Calculated properties

* an O vacancy with added H and F near the interface of amorphous SiO2 on amorphous InGaZnO4, 0.8 Å into the amorphous InGaZnO4 from interface 1: HISS (remark: one site in one model; a lower structure may be missing; not checked against measurements) ΔE_pass vs. gas-phase H2 and F2 molecules, negative if exothermic, EF at the mid-gap of a-InGaZnO4 -5.06 eV, passivation reaction energy (negative if exothermic) from HF (Fermi level at mid-gap of amorphous InGaZnO4) -2.02 eV